Compound & Space group & Functional & Remark & Heat of formation [eV per atom] \\
\hline
CdSnHg4Zn2Te8 & Cm, monoclinic & SG4 & doubtful: it includes the strain energy of another functional's geometry & -0.16 \\
MoCo4Al5 & P4/mmm & hybrid DFT (HSE06) & doubtful: it includes the strain energy of another functional's geometry & -0.38 \\
In2CuMnS4 & Amm2 & hybrid DFT (HSE06) & doubtful: it includes the strain energy of another functional's geometry & -0.58 \\
CaAgCl4 & I4/mcm & DFT (r2SCAN) & - & -1.58 \\
Ta2Ag2C & R-3m & SevenNet-l3i5 (machine-learned potential) & - & -0.24 \\
Ti4AlC2S & P-6m2, hexagonal & PET-OMAD-S (machine-learned potential) & - & -1.07 \\
Ag7Ga2 & P-3m1, trigonal & PET-OMat-S (machine-learned potential) & - & -0.01 \\
Co3Ga2Sn2 & R-3m, rhombohedral & DFT-PBEsol & - & -0.14 \\
Be3Zn3SeTe5 & P3m1, trigonal & DFT (r2SCAN) & - & -0.54 \\
K2CuAuBr6 & I4/mmm, tetragonal & PET-MAD-S 1.6 (machine-learned potential) & - & -1.11 \\
RuCo & Pmma, orthorhombic & RPA@PBEsol & doubtful: it includes the strain energy of another functional's geometry & 0.13 \\
Mg4PdAu2 & R-3m, rhombohedral & BEEF-vdW & - & -0.56 \\